Computed values

DFT-LDA predicts that L12 Fe$_{3}$Ga has an electronic density of states near the Fermi level (within about 0.4 eV) of 0.839 states/eV per atom, a spin polarization around the Fermi energy of -12.77 % and a maximum site-projected spin moment of 2.205 μ_B. As measured, Fe3Ga (Fm-3m) has an ordered moment of 1.5 μB (for Fe, 298 K, site A).